ZnAuPdSr in R3m by DFT (r2SCAN) => imaginary part of the interband dielectric function at 3 eV 7.2, imaginary part of the interband dielectric function at 5 eV 3.5
Bi₂Y₆AsTe₃ in C2/m by r2SCAN+rVV10 => bulk modulus 65 GPa
Mg₃Sr₂Ba in P4/mmm by DFT (r2SCAN) => cell volume per atom 38.5 Å³/atom
Al₆PtMg₂ in P3̄m1 by DFT (r2SCAN) => platinum 5d density of states at the Fermi energy per eV per platinum atom 0.18, aluminum 3p density of states at the Fermi energy per eV per aluminum atom 0.26
In₂ZnPd₃ in P4/mmm by DFT (r2SCAN) => imaginary part of the interband dielectric function at 3 eV 8.5, imaginary part of the interband dielectric function at 5 eV 6.9
InMo₂Ti₃ in P4/mmm by DFT (r2SCAN) => plasma frequency 4.63 eV, rms Fermi velocity ⟨v_F²⟩^(1/2) 4.13 ×10⁵ m/s, ρ_0 × λ 10.0 ×10⁻¹⁶ Ω m², minimum unscreened plasma frequency 1.98 eV, largest principal value of ω_p 5.49 eV, resistivity × MFP along the best axis 7.15 ×10⁻¹⁶ Ω m²
SnPdBaSb in Cmcm by r2SCAN+rVV10 => N(E_F) with SOC 0.41 per eV per atom
MnCdH₂F₈ in C2/m by r2SCAN+U+rVV10 => principal EFG component V_zz at the H site 2.34 ×10²¹ V/m², asymmetry parameter of the electric field gradient at H 0.06, abs(C_Q) for H 0.162 MHz, highest zero-field quadrupole resonance frequency of the H nuclei 0.124 MHz
AuRb₂Br₅ in I4mm by hybrid DFT (HSE06) => computed smallest valence-to-conduction band separation at the same k-point 1.52 eV, computed E_g^SOC 1.45 eV, computed direct gap E_g,dir with spin-orbit coupling included 1.52 eV
Th2Rh3IrSi4 in P-4m2 by DFT (r2SCAN) => minimum rhodium–silicon bond distance d_min 2.42 Å, minimum iridium–silicon bond distance d_min 2.45 Å, minimum thorium–rhodium bond distance d_min 3.17 Å
AlV₅ in Cmmm by DFT (r2SCAN) => vanadium 3d density of states at the Fermi energy per eV per vanadium atom 0.86, aluminum 3p density of states at the Fermi energy per eV per aluminum atom 0.10
Al₅PdSr in P4/mmm by DFT (r2SCAN) => mean Bader atomic volume of strontium 16.8 Å³, mean Bader atomic volume of palladium 34.8 Å³, mean Bader atomic volume of aluminum 17.0 Å³
AcBiOS2 in P4/nmm by DFT (r2SCAN) => effective mass of electrons 0.23 m₀
UCa₅N₄ in C2/m by DFT (r2SCAN) => minimum uranium–nitrogen bond distance d_min 2.24 Å, minimum calcium–nitrogen bond distance d_min 2.41 Å
Ru₅WV₂ in Pbam by DFT (r2SCAN) => imaginary part of the interband dielectric function at 3 eV 37, imaginary part of the interband dielectric function at 5 eV 12
In₂Zn₂Ag₅ in P1̄ by DFT (r2SCAN) => unscreened free-carrier plasma energy ħω_p 6.93 eV, unscreened plasma energy (minimum over polarisation directions) 6.54 eV, energy of the lowest plasmon mode 9.06 eV, plasmonic figure of merit −ε′/ε″ at 633 nm 1.4, absorptance averaged over the solar spectrum in the opaque limit 18 %, VLT (10 nm film) 21 %
In₄Pt₂Ni in R3̄m by DFT (r2SCAN) => N(E_F) with SOC 0.53 per eV per atom
Y₄Sr₂Sb₃N₂ in I4/mmm by r2SCAN+rVV10 => bulk modulus 69 GPa
C₁₃H₁₀Cl₂N₂O in C2/c by r2SCAN+rVV10 shifted to the HSE06 gap => lowest photon energy with direct absorption coefficient α_dir ≥ 1 μm⁻¹ 4.58 eV, computed absorption onset relative to the band gap 0.25 eV, lowest photon energy with direct absorption coefficient α_dir ≥ 10 μm⁻¹ 4.62 eV, linear absorption coefficient (direct transitions, 589 nm) 0.00 per μm, ideal PCE at 0.5 μm absorber thickness (direct transitions only) 0.0 %
SnCoTm in Pnma by DFT (r2SCAN) => average QTAIM charge of Tm 1.51 e, average QTAIM charge of Co -0.61 e, average QTAIM charge of Sn -0.90 e
PuLiSbS₄ in Imma by r2SCAN+rVV10 => computed smallest valence-to-conduction band separation at the same k-point 0.29 eV, computed E_g^SOC 0.28 eV
LaO₂H₂I in P2₁/m by DFT (r2SCAN) => principal EFG component V_zz at the La site 13.9 ×10²¹ V/m², asymmetry parameter of the electric field gradient at La 0.27, abs(C_Q) for La 69.0 MHz, highest zero-field quadrupole resonance frequency of the La nuclei 14.7 MHz, principal EFG component V_zz at the I site 13.4 ×10²¹ V/m², asymmetry parameter of the electric field gradient at I 0.21
LaSrKCl₆ in P3̄1c by r2SCAN + SOC => valence-band spin splitting Δ_v 0.00 meV, linear-in-k valence-band spin-splitting parameter 0.00 eV Å, spin-orbit-induced spin splitting in the conduction band 0.00 meV, conduction-band spin-splitting coefficient α 0.00 eV Å
DyPo in Fm3̄m by r2SCAN+rVV10 => enthalpy of formation -1.12 eV/atom